Simulation summary

Q: What does optB88-vdW//rev-vdW-DF2 give for the splitting of an adsorbed O₂ molecule into 2 O adatoms on Cl-precovered Rh(211), Cl coverage 5.6 nm⁻² (simulation cell of 1.07 nm² in the surface plane) (remark: the same calculation in rev-vdW-DF2 missed its lab check on clean surfaces' barriers; the saddle is mainly another motion than the bond's breaking)?
A: The reverse activation barrier from the separately adsorbed products is 1.93 eV and the energy of the transition state less that on the clean surface, both relative to the gas is 1.12 eV.

Task: estimate the DFT-r2SCAN result for an O atom (bonded to 2 In, 1 Ga and 1 Zn; 2.79 Å from the defect) at an O vacancy (charge +2; the missing O was bonded to 1 In and 2 Zn; nearest metals Zn at 2.0 Å, In at 2.2 Å, Zn at 2.4 Å, Ga at 2.7 Å and Ga at 2.7 Å) in amorphous InGaZnO4 (remark: such values missed their lab check; a learned potential made the glass).
Answer: quadrupole coupling C_Q of ¹⁷O -1.65 MHz and field-gradient asymmetry η 0.69

Task: estimate the r²SCAN+rVV10 result for a shorted capacitor of monoclinic (P21/c) Hf₀.₅Zr₀.₅O₂ (001) between N-ended TiN(111) electrodes (8 cation planes thick, ordered alloy, clamped to the polar phase's lattice, twofold axis a along the polar phase's long axis, rock-salt TiN strained to fit the film, abrupt single-domain model) (remark: not checked against measurements; an electrode reconstructed).
Answer: out-of-plane zero-field polarization of the structure in the film's middle (counted from cubic fluorite) 0.3 μC/cm², electric displacement field in the film's middle 0.6 μC/cm² and out-of-plane strain in the film's middle (relative to the bulk at the same in-plane lattice) 0.6 %

Task: estimate the DFT (LDA) result for a bilayer of α-In2Se3-type Al2Te3 (fourfold side down) on α-In2Se3-type Al2Te3 (fourfold side up) in AcBbA AcCbA stacking (stacking sequence read from the bottom up, capital letters denote anions) (remark: not checked against measurements).
Answer: energy relative to AcBbA BaAcB stacking 72.96 meV per unit cell and interlayer spacing between the facing atomic planes 4.201 Å